{"compound": "FrH", "space_group": "#221", "method": "r²SCAN+rVV10", "me* (DOS) [m₀]": 0.64, "conduction-band effective DOS at 300 K [cm⁻³]": 1.3e+19, "energy offset of the second conduction band from the first [eV]": 2.01, "effective hole mass [m₀]": 0.69, "hole density-of-states effective mass [m₀]": 1.5, "valence band effective density of states Nv at 300 K [cm⁻³]": 4.7e+19}